{"compound": "AlTi2", "system": "thin film exposing the (010) face, about 9 Å thick, with In for the outermost Al", "method": "LDA", "electronic density of states near the Fermi level (within about 0.2 eV) [states/eV per atom]": 1.285, "maximum local spin moment [Bohr magnetons]": 0.000}
{"compound": "Al2YZn2", "space_group": "I4/mmm, #139", "system": "Ga_{Al} defect, 1 in 10", "method": "LDA", "electronic density of states near the Fermi level (within about 0.4 eV) [states/eV per atom]": 0.277}
{"compound": "Ga4In7Sr3", "space_group": "P-1, #2", "method": "optB88-vdW", "electronic density of states near the Fermi level (within about 0.4 eV) [states/eV per atom]": 0.365}
{"compound": "Cu2O3Sr", "space_group": "P2/m, #10", "method": "HSE06", "computed bandgap energy [eV]": 0.0}
{"compound": "Ru6V5Zn (010) surface", "space_group": "Cmmm, #65", "system": "6.3 Å film", "method": "SG4", "work function [eV]": 4.9}
{"compound": "MnPdNiGa", "space_group": "I-4m2", "system": "(100) surface, 5.7 Å film", "method": "r2SCAN", "electronic density of states near the Fermi level (within about 0.2 eV) [states/eV per atom]": 0.556, "spin polarization around the Fermi energy [%]": -21.04, "maximum local spin moment [Bohr magnetons]": 4.356}
{"compound": "Nb5As4", "space_group": "I4/m", "system": "Ti substituting for Nb (12-fold site), 1 in 15", "method": "r2SCAN", "electronic density of states near the Fermi level (within about 0.4 eV) [states/eV per atom]": 0.461}
{"compound": "CrTiZrN3", "space_group": "I4mm", "method": "HISS", "maximum local spin moment [Bohr magnetons]": 2.982}
{"compound": "AgSn4Sb5", "space_group": "I4/mmm", "method": "r2SCAN+SOC", "electronic density of states near the Fermi level (within about 0.2 eV) [states/eV per atom]": 0.478}
{"compound": "CuO8P2Sr2", "space_group": "C2/m, #12", "system": "V_{P} (q = 0) defect, 26-atom cell, from the pure elements", "method": "r2SCAN", "remark": "not the ground state", "defect formation energy [eV]": 12.5}
{"compound": "Co4MoNb", "space_group": "R-3m, #166", "system": "V_{Co} (q = 0) defect (site 1 of 3), 36-atom cell, from the pure elements", "method": "HSE06", "remark": "doubtful: it includes the strain energy of another functional's geometry", "defect formation energy [eV]": 1.5}
{"compound": "BaAu2O2", "space_group": "I41/amd", "method": "TASK", "computed maximum bandgap in the neighbourhood of the Fermi energy [eV]": 2.785, "computed E_gap (HOMO-LUMO) [eV]": 2.785}
{"compound": "S2SeTeZn4", "space_group": "I-4, #82", "system": "As_{Se} defect, 1 in 5", "method": "GAM", "remark": "doubtful: it includes the strain energy of another functional's geometry", "substitution energy E_sub [eV]": 2.0}
{"compound": "P2TiW", "space_group": "P-3m1, #164", "system": "Ti_{i} (q = 0) defect, 36-atom cell", "method": "HSE06", "electronic density of states near the Fermi level (within about 0.4 eV) [states/eV per atom]": 0.343}
{"compound": "Al11CaRh", "space_group": "P-1, #2", "system": "V_{Al} (q = 0) defect (next to 8 Al and 2 Rh), 26-atom cell, from the pure elements", "method": "PBEsol", "defect formation energy [eV]": 0.4}
{"compound": "BaGeSiZn2", "space_group": "I4mm, #107", "system": "La_{Ba} defect, 1 in 5", "method": "r2SCAN", "electronic density of states near the Fermi level (within about 0.4 eV) [states/eV per atom]": 0.212}
{"compound": "tetragonal SrHfO3", "space_group": "I4/mcm", "system": "Y substituting for Hf, 1 in 6", "method": "HSE06", "remark": "doubtful: the cell's symmetry or starting geometry may have kept it from a lower structure", "computed maximum bandgap in the neighbourhood of the Fermi energy [eV]": 4.809, "computed E_gap (HOMO-LUMO) [eV]": 0.000, "maximum local spin moment [Bohr magnetons]": 0.242, "experiment": "undoped SrHfO3 (cubic perovskite, Pm-3m): band gap = 6.1 eV"}
{"compound": "GeLa2S5", "space_group": "Pbam, #55", "method": "PBEsol", "lowest optical-branch frequency at the BZ center (negative for an imaginary mode) [cm^-1]": 57.27}
{"compound": "Cu", "space_group": "Fm-3m", "system": "Co substituting for Cu, 6.25% Co", "method": "r2SCAN", "spin polarization around the Fermi energy [%]": -9.46, "total spin magnetic moment of the cell [Bohr magnetons]": 1.754, "maximum local spin moment [Bohr magnetons]": 1.861}
{"compound": "HHfITe", "space_group": "R3m, #160", "system": "freestanding sheet, 2 layers", "method": "r2SCAN+D3(BJ)", "cleavage energy E_cl [J/m2]": 0.4}
{"compound": "Ge6Ir4Y", "space_group": "I-42m, #121", "system": "Y_{i} (q = 0) defect, 33-atom cell, from the pure elements", "method": "PBEsol", "remark": "doubtful", "defect formation energy [eV]": 0.7}
{"compound": "Ca2PtPd3Si4", "space_group": "C222", "system": "Bi substituting for Si (site 3 of 3), 1 in 12", "method": "PBEsol", "substitution energy E_sub [eV]": 1.2}
{"compound": "V2W", "space_group": "C2/m, #12", "method": "SevenNet-l3i5 (machine-learned potential)", "cell volume per atom [Å^3/atom]": 14}
{"compound": "wolframite-type iron(II) molybdate (001) surface", "system": "4.9 Å film", "method": "HSE06", "magnetic moment [μB per atom]": 0.7}